| Compound | Case | Functional | Remark | Energy relative to the polar form [meV per 5-atom cell] |
|---|---|---|---|---|
| monolayer In2Se3 with the α-In2Se3-type structure | at +1% biaxial strain, in a form with sixfold metals and the middle anion moved along a lattice vector, on the polar form's lattice | DFT-LDA | not checked against measurements | 7.87 |